monoclinic Cd3Sn3Se4Te2 (space group C2/m, No. 12) by PBEsol -> formation energy from the elements -0.36 eV/atom
cubic Na2MnI6 (space group Fm-3m, No. 225) by vdW-DF2 (remark: doubtful: it includes the strain energy of another functional's geometry) -> formation energy from the elements -1.04 eV/atom
rhombohedral Mg4PtPd2Ag (space group R-3m, No. 166) by PET-OMat-S (machine-learned potential) -> formation energy from the elements -0.63 eV/atom
rhombohedral Pb4CdS3Se2 (space group R3m, No. 160) by r2SCAN -> formation energy from the elements -0.67 eV/atom
ScInBr6 (space group Fm-3m) by PBEsol -> formation energy from the elements -1.23 eV/atom
orthorhombic V3PtB4 (space group Pmmm, No. 47) by LDA (remark: doubtful: it includes the strain energy of another functional's geometry) -> formation energy from the elements -0.73 eV/atom
monoclinic Ti2W5 (space group C2/m, No. 12) by PET-OMat-S (machine-learned potential) -> formation energy from the elements -0.05 eV/atom
orthorhombic Ru3Pd3Al5In (space group Cmm2, No. 35) by PBEsol -> formation energy from the elements -0.71 eV/atom
monoclinic NbPtS2Se2 (space group Pm, No. 6) by HSE06+D3(BJ) (remark: doubtful: it includes the strain energy of another functional's geometry) -> formation energy from the elements -0.64 eV/atom
monoclinic Cd3Mg3S4Se2 (space group C2/m, No. 12) by r2SCAN -> formation energy from the elements -1.12 eV/atom
orthorhombic Ti2Sn3 (space group Fdd2, No. 43) by r2SCAN -> formation energy from the elements -0.12 eV/atom
tetragonal HgPbSe2 (space group P-4m2, No. 115) by MACE-MPA-0 (machine-learned potential) -> formation energy from the elements -0.28 eV/atom
Ba2MgZnAs4 (space group I-4m2) by WC (remark: doubtful: it includes the strain energy of another functional's geometry) -> formation energy from the elements -0.84 eV/atom
orthorhombic Y2ScInN4 (space group Cmmm, No. 65) by LDA -> formation energy from the elements -1.56 eV/atom
orthorhombic Zr3W3Ir2 (space group Pmm2, No. 25) by HSE06 -> formation energy from the elements -0.24 eV/atom
tetragonal SrCaHf2O6 (space group P4/mmm, No. 123) by SevenNet-0 (machine-learned potential) -> formation energy from the elements -3.34 eV/atom
orthorhombic InCu5Sn2 (space group Pmm2, No. 25) by mBEEF (remark: doubtful: it includes the strain energy of another functional's geometry) -> formation energy from the elements 0.05 eV/atom
tetragonal Cu2Sb2O2SSe (space group P4mm, No. 99) by WC (remark: doubtful: it includes the strain energy of another functional's geometry) -> formation energy from the elements -0.63 eV/atom
tetragonal Fe5CoRh2 (space group P4/mmm, No. 123) by HSE06 (remark: doubtful: it includes the strain energy of another functional's geometry) -> formation energy from the elements -0.39 eV/atom
trigonal TiNb3S4Se4 (space group P3m1, No. 156) by r2SCAN+D3(BJ) -> formation energy from the elements -1.18 eV/atom
Fe2O3 (space group Ia-3) by OFR2 -> formation energy from the elements -1.24 eV/atom [experimental value: Fe2O3 (haematite, R-3c): formation enthalpy = -824.2 kJ/mol, or -1.708 eV/atom (298.15 K)]
monoclinic CrSbS2 (space group C2/m, No. 12) by r2SCAN+rVV10 (remark: doubtful: it includes the strain energy of another functional's geometry) -> formation energy from the elements -0.75 eV/atom
monoclinic Mn3Fe2IrSi6 (space group C2/m, No. 12) by r2SCAN+rVV10 -> formation energy from the elements -0.30 eV/atom
monoclinic LaSc3As4Se4 (space group Pm, No. 6) by PBEsol -> formation energy from the elements -1.31 eV/atom